We ran r2SCAN on Sr₂ZnBiN in #123 and found that its imaginary part of the interband dielectric function at 3 eV is 11 and its imaginary part of the interband dielectric function at 5 eV is 7.3.
We ran r²SCAN+rVV10 on Y4AlSe2 in Cmcm and found that its electronic DOS at the Fermi energy is 0.64 per eV per atom.
When CaHf2TeO8 in Cmmm is calculated with r²SCAN shifted to the HSE06 gap, the absorption threshold for vertical transitions at α = 1 μm⁻¹ is 4.81 eV, the calculated onset–gap separation (E_onset − E_gap) is 0.75 eV, the absorption threshold for vertical transitions at α = 10 μm⁻¹ is 5.65 eV, the optical absorption coefficient for vertical transitions at a wavelength of 589 nm is 0.00 per μm and the limiting efficiency of a 0.5-micrometre-thick solar cell based on the direct absorption spectrum is 0.0 %.
In experiments on EuGeS3 (P-1), the density is 4.22 g/cm³ (triclinic, directly measured). When EuGeS₃ in #2 is calculated with r²SCAN+rVV10, the shear modulus G is 19.9 GPa, the modulus of elasticity is 50.2 GPa, the Poisson's ratio ν is 0.26, the mass per unit volume is 4.34 g/cm³, the bulk modulus B is 33.2 GPa and the universal anisotropy index A^U is 0.64.